First-principles data

[HSEsol] 15R-SiC: calculated smallest direct gap = 4.250 eV; vs experimental value: SiC (3C, F-43m): smallest direct gap 6.0 eV (298 K)
[HSEsol] TiSiC₂ (No. 115), -1.6% biaxial strain in the (110) plane (remark: doubtful: the step to a band edge, which was taken from another method's bands, may not hold here): calculated smallest direct gap = 1.546 eV
[HSEsol] wolframite-type ScTaO₄ (No. 13): calculated smallest direct gap = 5.687 eV
[HSE06@PBE] ringwoodite (Mg₂SiO₄), +1.6% biaxial strain in the (001) plane: calculated smallest direct gap = 6.691 eV; vs experimental value: unstrained Mg2SiO4 (forsterite, olivine, Pnma): band gap 8.8 eV (approximate)
[PBEsol] NaSnP (P63mc): calculated smallest direct gap = 1.191 eV
[PBEsol] ScInGaN₃ (No. 156), +2.25% biaxial strain in the (0001) plane, other dimensions held: calculated smallest direct gap = 1.537 eV
[HSE06@PBE] BeZnSeTe (R3m): calculated smallest direct gap = 2.326 eV
[HSE06@PBE] AlBNP (No. 156), +1.6% biaxial strain in the (0001) plane: calculated smallest direct gap = 2.090 eV
[HSE06+D3(BJ)] wurtzite ZnO, +3.6% biaxial strain in the (0001) plane: calculated smallest direct gap = 2.507 eV; vs experimental value: unstrained ZnO (hexagonal, P63mc): band gap 3.3 eV
[GW (G₀W₀@PBE)] rock salt LiBr, at 5 GPa: calculated smallest direct gap = 7.931 eV; vs experimental value: LiBr (Fm-3m) at ambient pressure: band gap 7.9 eV
[GFN1-xTB (tight binding)] c-BAs, +2.4% uniaxial strain along [001], other dimensions held: calculated smallest direct gap = 3.304 eV; vs experimental value: unstrained BAs (F-43m): smallest direct gap 4.12 eV (298 K, ellipsometry)
[GW (G₀W₀@PBE)] zinc-blende SiGe (F-43m), -2.4% biaxial strain in the (001) plane: calculated smallest direct gap = 2.675 eV